Computed values

Compound & Symmetry & Case & Functional & Result \\
\hline
CuCdAlTe$_3$ & Cm & - & r2SCAN+rVV10 & bulk modulus K 52 GPa \\
Ni3RhGe8 & Pm-3m & (111) surface & RPBE & RPBE-calculated hydrogen adsorption energy ΔE_H* 0.34 eV \\
Zn$_5$In$_2$Te$_8$ & I$\bar{4}$m2 & - & HSE06 & calculated VBM–CBM gap 1.46 eV \\
pyrochlore Lu$_2$V$_2$O$_7$ & - & - & r2SCAN & mass per unit volume 7.72 g/cm³; energy above the lowest-energy combination of other phases 45 meV atom⁻¹; atomisation energy per atom 6.66 eV atom⁻¹ \\